Calculated properties

crystal  space group  system  theory  remark  result
Au3Ag7In2  P3m1  -  r²SCAN  -  lattice parameter a 3.003 Å; lattice constant c 28.20 Å
Ta3Mo  P21/m, No. 11  -  EAM (force field)  -  average volume per atom 17.4 Å3/atom
YAgAl2  C2/m, No. 12  neutral vacancy on the Y sublattice (20-fold site), 36-atom cell, μi = μi(pure element)  PET-MAD-S 1.6 (machine-learned potential)  -  defect formation enthalpy ΔHf 3.37 eV
Ti3SnH  Pm-3m, No. 221  neutral Sn-on-Ti antisite defect, 35-atom supercell  GGA-PBEsol  -  DOS near EF (about ±0.4 eV) 0.888 states/eV per atom
wurtz-kesterite Ag2FeSiS4  -  -  r2SCAN+rVV10  -  calculated widest band gap in the vicinity of the Fermi level 0.612 eV; calculated HOMO-LUMO gap 0.612 eV
Ru4FeAl5  P4/mmm, No. 123  -  MACE-MPA-0 (machine-learned potential)  -  average volume per atom 13.4 Å3/atom
GdCoSi3 (100) surface  I4mm, No. 107  thickness t = 8.1 Å  r²SCAN  -  work function 4.10 eV
ordered AgCl0.5Br0.5  I-42d, No. 122  -  GFN1-xTB (tight binding)  -  bulk modulus 39 GPa
CaIrP (110) surface  I41md, No. 109  thickness t = 11.7 Å  GGA-PBEsol  -  specific surface energy 1.22 J/m²
ordered Zr0.4Ti0.6N  Immm, No. 71  -  r²SCAN  -  lattice parameter a 3.104 Å; unit-cell parameter b 4.407 Å; lattice constant c 15.51 Å; ρ 6.198 g/cm³; mean nearest-neighbour (NN) spacing 2.166 Å; separation of the closest pair of atoms 2.116 Å
wurtzite-derived zinc silicon nitride  -  Au at the Si position, sublattice concentration 1/8  LDA  doubtful: it includes the strain energy of another functional's geometry  ΔE_sub 9.82 eV
Ti4GeN3  P63/mmc, No. 194  -  HSE06  -  DOS near EF (about ±0.4 eV) 0.363 states/eV per atom
InGaSb2  R3m  neutral In-on-Ga antisite (site 1 of 2), 32-atom cell  r²SCAN  -  mean outward NN displacement Δr around the defect 0.109 Å; largest atomic shift in the host crystal 0.114 Å
InAl5N5As  P3m1, No. 156  -  GGA-PBEsol  -  DOS near EF (about ±0.4 eV) 0.126 states/eV per atom
CaRh3Ga2  P6/mmm, No. 191  Pb at the Ga position, sublattice concentration 1/12  r2SCAN+SOC  -  DOS near EF (about ±0.4 eV) 0.545 states/eV per atom
Sc6SiSe5  C2/m  (010) surface, 5.7 Å film  r²SCAN  -  specific surface energy 0.90 J/m²